{"formula": "Ni", "sg": "Fm-3m", "case": "adsorbed atomic S on the (111) surface, unreconstructed, with the A step (close-packed, with a square microfacet), on the vicinal (557) surface with terraces 12.0 Å wide, one S per 7.3 Å of step, with S at the step, bonded to 2 Ni of the step's foot, 2 Ni of the step's edge and 1 Ni of the terrace", "xc": "DFT-PBEsol", "magnetic moment of S [μB]": 0.0}